PBE0, of the electrons alone, at long wavelengths run on ordered Ba0.75Ca0.25O (Amm2, #38) finished: birefringence Δn = 0.017, n = 1.888
r2SCAN+rVV10 run on Sr4BiNTe (001) surface (P4/nmm, #129) finished: ionization energy = 3.16 eV
HSE06, on the structure from r2SCAN+U run on MgFeCr4O8 (F-43m, #216) finished: electronic contribution to the dielectric constant = 4.41
DFT (r2SCAN) run on LaPr3Al4O12 (R32, #155) (remark: 4f moments left out) finished: total magnetic moment per atom = 0.00 μB per atom